OFR2 run on BaRuN3 in Pmc21 finished: density of states within about 0.2 eV of the Fermi level = 0.267 states/eV per atom
LDA run on Rb3CrTe4 in I-43m finished: density of states within about 0.2 eV of the Fermi level = 0.544 states/eV per atom, spin polarisation near the Fermi level = 99.61 %, largest spin moment on one atom = 1.378 μB
r²SCAN-L run on Ti5Mo4Al in P4/mmm finished: density of states within about 0.2 eV of the Fermi level = 1.394 states/eV per atom
LDA run on Ge7C in P-43m finished: density of states within about 0.2 eV of the Fermi level = 0.097 states/eV per atom, shear modulus (Hill average) = 60.61 GPa, Young's modulus (Hill average) = 148.2 GPa, elastic constant C11 = 150.2 GPa, elastic constant C12 = 58.17 GPa, elastic constant C44 = 72.87 GPa
PBEsol run on Mn3FePd4 in P2/m, (001) biaxial strain, ε∥ = +1%, ε⊥ = 0 finished: density of states within about 0.2 eV of the Fermi level = 0.708 states/eV per atom, spin polarisation near the Fermi level = -55.75 %, largest spin moment on one atom = 3.837 μB, energy relative to the unstrained cell = 3.074 meV/atom, mean in-plane stress, positive in tension = 3.664 GPa
LDA run on perovskite SrVO3 finished: density of states within about 0.2 eV of the Fermi level = 0.320 states/eV per atom, spin polarisation near the Fermi level = 6.24 %
HISS run on Nb3Co2Mo2 in R-3m finished: density of states within about 0.2 eV of the Fermi level = 0.612 states/eV per atom, spin polarisation near the Fermi level = 12.06 %, largest spin moment on one atom = 2.030 μB
PBEsol run on CaLu2TiP4 in P2/m finished: density of states within about 0.2 eV of the Fermi level = 0.191 states/eV per atom
PBEsol run on Na2ScTiSe4 in P2/m (remark: doubtful) finished: density of states within about 0.2 eV of the Fermi level = 0.454 states/eV per atom
optB88-vdW run on Ni5Cu2Sn in I4/mmm finished: density of states within about 0.2 eV of the Fermi level = 0.902 states/eV per atom
LDA run on TaNb2Si2 in P4/mbm, +1.6% biaxial strain in the (110) plane finished: density of states within about 0.2 eV of the Fermi level = 0.628 states/eV per atom
PBEsol+SOC run on URhAl in P-62m, +0.75% uniaxial strain along [0001] finished: density of states within about 0.2 eV of the Fermi level = 1.677 states/eV per atom, largest spin moment on one atom = 1.377 μB, largest orbital moment on one atom, in size = 1.485 μB [expt.: unstrained URhAl (ZrNiAl type, P-62m): ordered moment 0.94 μB (for U, polarized neutron diffraction)]
r2SCAN run on VPt3 in Pm-3m finished: density of states within about 0.2 eV of the Fermi level = 0.934 states/eV per atom, mean Fermi velocity = 2.953 10⁵ m/s, spin polarisation near the Fermi level = 61.44 %, shear modulus (Hill average) = 117.0 GPa, Young's modulus (Hill average) = 303.8 GPa, elastic constant C11 = 367.5 GPa
optB88-vdW run on Ti2NbGa2 in P4/mbm finished: density of states within about 0.2 eV of the Fermi level = 0.999 states/eV per atom
LDA run on V2CrB6 in P6/mmm finished: density of states within about 0.2 eV of the Fermi level = 0.433 states/eV per atom, largest spin moment on one atom = 0.000 μB
HSE06 run on TiC in P63/mmc, at 6 GPa finished: density of states within about 0.2 eV of the Fermi level = 0.166 states/eV per atom, mean Fermi velocity = 6.152 10⁵ m/s